Relaxed structures from a DFT study of As at the Σ7 (321)[-111] symmetric tilt grain boundary in bcc Mo

They can include metastable forms and reference structures, such as a clean host or a free molecule. Learned potentials proposed many of the starting structures, and made any amorphous part.

A periodic cell (AsMo149), relaxed in r2SCAN with the first 20 atoms held:
150
Lattice="7.2764 6.8065 0 -6.3669 6.8065 0 0 0 25.7458" pbc="T T T"
Mo -0.894 1.156 0.536
Mo -4.533 7.961 0.536
Mo -1.804 7.962 0.536
Mo 0.925 7.962 0.536
Mo 3.654 7.962 0.536
Mo -1.869 3.673 0.943
Mo 0.859 3.672 0.943
Mo 3.588 3.673 0.943
Mo -0.05 10.479 0.943
Mo 2.678 10.479 0.943
Mo 0.036 1.312 23.963
Mo -3.602 8.119 23.963
Mo -0.873 8.119 23.963
Mo 1.855 8.119 23.963
Mo 4.584 8.119 23.963
Mo -2.767 5.698 24.999
Mo -0.039 5.698 24.999
Mo 2.69 5.698 24.999
Mo 5.419 5.698 24.999
Mo 1.78 12.504 24.999
Mo -5.471 5.992 2.045
Mo -2.744 5.993 2.046
Mo -0.015 5.992 2.045
Mo 2.713 5.993 2.046
Mo 5.443 5.992 2.044
Mo -0.018 1.674 2.901
Mo -3.655 8.481 2.902
Mo -0.927 8.482 2.902
Mo 1.801 8.482 2.902
Mo 4.53 8.482 2.901
Mo -3.646 4.061 3.641
Mo -0.917 4.06 3.639
Mo 1.81 4.061 3.64
Mo -1.828 10.867 3.64
Mo 0.902 10.867 3.638
Mo -4.574 6.491 4.544
Mo -1.845 6.492 4.545
Mo 0.882 6.491 4.545
Mo 3.61 6.491 4.543
Mo 6.341 6.491 4.542
Mo -1.846 2.123 5.376
Mo 0.885 2.123 5.378
Mo -2.753 8.93 5.378
Mo -0.026 8.93 5.379
Mo 2.702 8.929 5.378
Mo -2.743 4.54 6.199
Mo -0.018 4.54 6.2
Mo 2.712 4.539 6.199
Mo -0.925 11.346 6.197
Mo 1.805 11.347 6.201
Mo -0.018 0.173 7.053
Mo -3.655 6.978 7.058
Mo -0.931 6.978 7.064
Mo 1.796 6.98 7.059
Mo 4.528 6.979 7.054
Mo -0.928 2.597 7.92
Mo 1.802 2.595 7.921
Mo -1.841 9.402 7.925
Mo 0.887 9.404 7.922
Mo 3.617 9.405 7.92
Mo -4.559 5.014 8.715
Mo -1.832 5.013 8.725
Mo 0.893 5.011 8.719
Mo 3.619 5.011 8.713
Mo -0.018 11.814 8.713
Mo -5.462 7.46 9.569
Mo -2.734 7.466 9.594
Mo -0.015 7.467 9.588
Mo 2.715 7.466 9.567
Mo 5.446 7.465 9.562
Mo -0.018 3.049 10.506
Mo -2.74 3.052 10.512
Mo 2.712 3.051 10.525
Mo -0.922 9.858 10.524
Mo 1.811 9.868 10.515
Mo -0.945 5.436 11.146
Mo 1.761 5.44 11.13
Mo 4.498 5.45 11.112
Mo 0.871 12.261 11.11
Mo -3.659 5.443 11.151
Mo -0.894 1.106 12.108
Mo -4.541 7.914 12.096
Mo 0.95 7.936 12.107
Mo 3.666 7.918 12.102
Mo -1.798 7.945 12.154
Mo 2.687 5.742 13.433
Mo 5.437 5.742 13.424
Mo 1.794 12.525 13.428
Mo -2.756 5.769 13.476
Mo -0.048 5.801 13.473
Mo -1.782 3.232 13.737
Mo 0.93 3.228 13.689
Mo 2.769 10.006 13.716
Mo -2.717 10.068 13.707
Mo 0.05 10.028 13.759
Mo -4.553 7.678 14.911
As -1.781 7.745 14.93
Mo 0.967 7.7 14.935
Mo 3.659 7.694 14.91
Mo 6.408 7.695 14.907
Mo -3.647 5.14 15.787
Mo -0.897 5.154 15.793
Mo 1.837 5.173 15.773
Mo 4.566 5.178 15.762
Mo 0.919 11.967 15.774
Mo 0.006 2.794 16.49
Mo 2.741 2.769 16.452
Mo -0.891 9.588 16.505
Mo 1.835 9.596 16.511
Mo 4.556 9.579 16.497
Mo -5.433 7.139 17.402
Mo -2.711 7.125 17.405
Mo 0.023 7.136 17.405
Mo 2.763 7.142 17.409
Mo 5.487 7.15 17.398
Mo 0.949 4.677 18.236
Mo 3.668 4.695 18.233
Mo 0.021 11.505 18.242
Mo -1.8 4.686 18.25
Mo 2.745 11.498 18.251
Mo 1.833 2.271 19.049
Mo -0.895 2.27 19.055
Mo -1.807 9.074 19.05
Mo 0.923 9.078 19.062
Mo 3.652 9.074 19.064
Mo -3.618 6.628 19.918
Mo -0.893 6.624 19.921
Mo 1.828 6.627 19.906
Mo 4.564 6.626 19.917
Mo 0.928 13.438 19.919
Mo -2.711 4.194 20.786
Mo 0.02 4.192 20.784
Mo 2.746 4.191 20.784
Mo -0.894 10.999 20.784
Mo 1.835 11.002 20.785
Mo 0.92 1.778 21.565
Mo -2.723 8.588 21.566
Mo 0.007 8.587 21.568
Mo 2.734 8.586 21.569
Mo 5.465 8.588 21.573
Mo -4.546 6.112 22.435
Mo -1.816 6.114 22.427
Mo 0.914 6.111 22.43
Mo 3.64 6.113 22.429
Mo 6.369 6.113 22.433
Mo -0.916 3.732 23.398
Mo 1.812 3.732 23.4
Mo -1.825 10.538 23.4
Mo 0.901 10.537 23.403
Mo 3.63 10.54 23.401

A slab (AsMo150), relaxed in r2SCAN with the first 20 atoms held:
151
Lattice="7.2764 6.8065 0 -6.3669 6.8065 0 0 0 37.22" pbc="T T F"
Mo 0.014 1.483 17.141
Mo -3.624 8.29 17.141
Mo -0.895 8.29 17.141
Mo 1.833 8.29 17.141
Mo 4.562 8.29 17.141
Mo -2.746 5.765 18.059
Mo -0.018 5.765 18.059
Mo 2.711 5.765 18.059
Mo 5.44 5.765 18.059
Mo 1.801 12.571 18.059
Mo -0.871 1.008 19.441
Mo -4.51 7.814 19.441
Mo -1.781 7.814 19.441
Mo 0.948 7.814 19.441
Mo 3.676 7.814 19.441
Mo -1.858 3.556 19.504
Mo 0.871 3.555 19.504
Mo 3.599 3.556 19.504
Mo -0.039 10.362 19.504
Mo 2.69 10.362 19.504
Mo -2.735 5.773 6.504
Mo -0.007 5.773 6.504
Mo 2.722 5.773 6.504
Mo 5.451 5.773 6.504
Mo 1.812 12.579 6.504
Mo -1.853 3.374 7.246
Mo 0.875 3.374 7.246
Mo 3.604 3.374 7.246
Mo -0.034 10.18 7.246
Mo 2.694 10.18 7.246
Mo -4.537 7.756 7.955
Mo -1.809 7.756 7.955
Mo 0.92 7.756 7.955
Mo 3.649 7.756 7.955
Mo 6.377 7.756 7.955
Mo -3.601 5.327 8.821
Mo -0.873 5.327 8.821
Mo 1.856 5.327 8.821
Mo 4.585 5.327 8.821
Mo 0.947 12.134 8.821
Mo -2.688 2.896 9.653
Mo 0.041 2.896 9.653
Mo 2.77 2.896 9.653
Mo -0.869 9.703 9.653
Mo 1.86 9.703 9.653
Mo -5.424 7.27 10.501
Mo -2.695 7.27 10.501
Mo 0.033 7.27 10.501
Mo 2.762 7.27 10.501
Mo 5.49 7.27 10.501
Mo -1.807 4.831 11.369
Mo 0.921 4.831 11.369
Mo 3.65 4.831 11.369
Mo 0.012 11.637 11.369
Mo 2.741 11.637 11.369
Mo -0.899 2.401 12.2
Mo 1.83 2.401 12.2
Mo -1.808 9.208 12.2
Mo 0.92 9.208 12.2
Mo 3.649 9.208 12.2
Mo -3.63 6.779 13.039
Mo -0.902 6.779 13.039
Mo 1.827 6.779 13.039
Mo 4.556 6.779 13.039
Mo 0.917 13.586 13.039
Mo -2.714 4.347 13.892
Mo 0.015 4.347 13.892
Mo 2.743 4.347 13.892
Mo -0.895 11.153 13.892
Mo 1.834 11.153 13.892
Mo 0.92 1.927 14.705
Mo -2.718 8.734 14.705
Mo 0.01 8.734 14.705
Mo 2.739 8.734 14.705
Mo 5.468 8.734 14.705
Mo -4.546 6.285 15.542
Mo -1.817 6.285 15.543
Mo 0.911 6.285 15.543
Mo 3.64 6.285 15.543
Mo 6.369 6.285 15.543
Mo -0.895 3.864 16.474
Mo 1.834 3.864 16.473
Mo -1.804 10.671 16.473
Mo 0.924 10.67 16.473
Mo 3.653 10.67 16.474
Mo -2.743 5.809 20.866
Mo -0.014 5.809 20.866
Mo 2.715 5.808 20.866
Mo 5.443 5.809 20.866
Mo 1.803 12.615 20.867
Mo 0.012 1.528 21.752
Mo -3.624 8.334 21.752
Mo -0.895 8.334 21.753
Mo 1.831 8.334 21.753
Mo 4.559 8.334 21.751
Mo -3.621 3.903 22.434
Mo -0.891 3.903 22.437
Mo 1.838 3.903 22.442
Mo -1.8 10.709 22.44
Mo 0.928 10.71 22.439
Mo -4.552 6.331 23.366
Mo -1.822 6.327 23.366
Mo 0.905 6.328 23.367
Mo 3.632 6.327 23.366
Mo 6.363 6.327 23.366
Mo -1.82 1.969 24.189
Mo 0.916 1.967 24.183
Mo -2.724 8.774 24.192
Mo -0.002 8.773 24.195
Mo 2.726 8.772 24.189
Mo -2.725 4.39 24.998
Mo 0.01 4.385 25.007
Mo 2.737 4.378 25.012
Mo -0.903 11.188 25.011
Mo 1.828 11.189 25.005
Mo 0.007 0.009 25.86
Mo -3.629 6.818 25.861
Mo -0.905 6.815 25.863
Mo 1.823 6.814 25.868
Mo 4.553 6.807 25.859
Mo -0.892 2.441 26.686
Mo 1.852 2.446 26.727
Mo -1.793 9.258 26.737
Mo 0.93 9.26 26.723
Mo 3.661 9.256 26.717
Mo -4.512 4.878 27.564
Mo -1.777 4.88 27.568
Mo 0.953 4.879 27.562
Mo 3.669 4.882 27.579
Mo 0.038 11.688 27.574
Mo -5.417 7.301 28.395
Mo -2.683 7.291 28.416
Mo 0.042 7.301 28.423
Mo 2.769 7.334 28.385
Mo 5.487 7.311 28.399
Mo -2.74 2.939 29.244
Mo -0.036 2.908 29.168
Mo 2.763 2.935 29.318
Mo -0.904 9.744 29.281
Mo 1.812 9.738 29.27
Mo -3.649 5.31 29.982
Mo -0.947 5.33 30.035
Mo 1.794 5.363 30.036
Mo 4.533 5.383 29.986
Mo 0.878 12.193 29.99
Mo -0.931 0.997 30.748
Mo -1.825 7.723 30.736
Mo -4.529 7.759 30.731
Mo 0.903 7.76 30.725
Mo 3.65 7.77 30.706
As 1.067 3.351 31.486

A slab (AsMo149), relaxed in r2SCAN with the first 20 atoms held:
150
Lattice="7.2764 6.8065 0 -6.3669 6.8065 0 0 0 37.22" pbc="T T F"
Mo 0.014 1.483 17.141
Mo -3.624 8.29 17.141
Mo -0.895 8.29 17.141
Mo 1.833 8.29 17.141
Mo 4.562 8.29 17.141
Mo -2.746 5.765 18.059
Mo -0.018 5.765 18.059
Mo 2.711 5.765 18.059
Mo 5.44 5.765 18.059
Mo 1.801 12.571 18.059
Mo -0.871 1.008 19.441
Mo -4.51 7.814 19.441
Mo -1.781 7.814 19.441
Mo 0.948 7.814 19.441
Mo 3.676 7.814 19.441
Mo -1.858 3.556 19.504
Mo 0.871 3.555 19.504
Mo 3.599 3.556 19.504
Mo -0.039 10.362 19.504
Mo 2.69 10.362 19.504
As 2.624 5.798 6.364
Mo -2.734 5.763 6.483
Mo -0.079 5.762 6.526
Mo 5.391 5.786 6.549
Mo 1.8 12.585 6.505
Mo -1.858 3.381 7.24
Mo 2.693 10.2 7.249
Mo 0.902 3.397 7.254
Mo -2.72 10.18 7.282
Mo -0.023 10.183 7.264
Mo 0.947 7.734 7.947
Mo -0.894 0.967 7.958
Mo -4.543 7.75 7.95
Mo -1.81 7.754 7.952
Mo 3.669 7.76 7.952
Mo -3.603 5.333 8.816
Mo -0.891 5.323 8.836
Mo 4.563 5.33 8.834
Mo 0.94 12.139 8.815
Mo 1.836 5.327 8.871
Mo 0.046 2.902 9.637
Mo -2.689 2.9 9.659
Mo 2.776 2.891 9.658
Mo -0.858 9.693 9.652
Mo 1.867 9.705 9.656
Mo -5.424 7.271 10.499
Mo -2.694 7.275 10.497
Mo 0.037 7.275 10.488
Mo 2.762 7.273 10.506
Mo 5.491 7.282 10.504
Mo -1.803 4.833 11.373
Mo 0.922 4.829 11.368
Mo 3.652 4.829 11.377
Mo 0.009 11.639 11.364
Mo 2.741 11.638 11.365
Mo -0.899 2.404 12.198
Mo 1.827 2.403 12.199
Mo -1.807 9.207 12.202
Mo 0.921 9.21 12.201
Mo 3.648 9.207 12.197
Mo -3.632 6.779 13.041
Mo -0.899 6.776 13.039
Mo 1.826 6.781 13.035
Mo 4.556 6.778 13.038
Mo 0.918 13.583 13.038
Mo -2.717 4.347 13.893
Mo 0.013 4.346 13.905
Mo 2.742 4.348 13.889
Mo -0.894 11.154 13.892
Mo 1.833 11.154 13.894
Mo 0.92 1.927 14.705
Mo -2.718 8.733 14.703
Mo 0.01 8.733 14.705
Mo 2.739 8.733 14.704
Mo 5.467 8.731 14.705
Mo -4.546 6.284 15.543
Mo -1.82 6.285 15.545
Mo 0.911 6.284 15.544
Mo 3.639 6.284 15.541
Mo 6.369 6.285 15.541
Mo -0.894 3.864 16.468
Mo 1.838 3.862 16.479
Mo -1.804 10.671 16.473
Mo 0.924 10.67 16.473
Mo 3.653 10.669 16.473
Mo -2.749 5.81 20.867
Mo -0.021 5.81 20.867
Mo 2.708 5.811 20.867
Mo 5.437 5.811 20.867
Mo 1.799 12.617 20.866
Mo 0.005 1.532 21.752
Mo -3.633 8.339 21.751
Mo -0.905 8.339 21.752
Mo 1.824 8.339 21.752
Mo 4.553 8.338 21.752
Mo -3.628 3.908 22.44
Mo -0.9 3.907 22.44
Mo 1.829 3.908 22.439
Mo -1.809 10.714 22.44
Mo 0.919 10.714 22.44
Mo -4.562 6.333 23.366
Mo -1.833 6.333 23.366
Mo 0.895 6.333 23.366
Mo 3.624 6.333 23.366
Mo 6.353 6.333 23.366
Mo -1.83 1.972 24.19
Mo 0.898 1.972 24.19
Mo -2.74 8.779 24.19
Mo -0.011 8.779 24.19
Mo 2.717 8.779 24.19
Mo -2.734 4.387 25.005
Mo -0.005 4.387 25.005
Mo 2.724 4.387 25.005
Mo -0.914 11.194 25.005
Mo 1.814 11.194 25.006
Mo -0.007 0.013 25.859
Mo -3.645 6.819 25.859
Mo -0.917 6.819 25.859
Mo 1.812 6.82 25.859
Mo 4.541 6.819 25.859
Mo -0.895 2.456 26.721
Mo 1.833 2.456 26.721
Mo -1.805 9.262 26.721
Mo 0.924 9.262 26.721
Mo 3.653 9.262 26.721
Mo -4.524 4.881 27.568
Mo -1.796 4.881 27.568
Mo 0.933 4.881 27.568
Mo 3.662 4.881 27.568
Mo 0.024 11.687 27.568
Mo -5.44 7.316 28.402
Mo -2.711 7.316 28.402
Mo 0.017 7.316 28.402
Mo 2.746 7.316 28.402
Mo 5.475 7.316 28.402
Mo -2.735 2.936 29.27
Mo -0.006 2.936 29.27
Mo 2.723 2.936 29.27
Mo -0.916 9.742 29.27
Mo 1.813 9.742 29.27
Mo -3.695 5.361 29.974
Mo -0.966 5.361 29.974
Mo 1.762 5.361 29.974
Mo 4.491 5.361 29.974
Mo 0.853 12.168 29.974
Mo -4.576 7.76 30.718
Mo -1.847 7.76 30.718
Mo 0.881 7.759 30.718
Mo 3.61 7.76 30.718
Mo 6.339 7.76 30.718
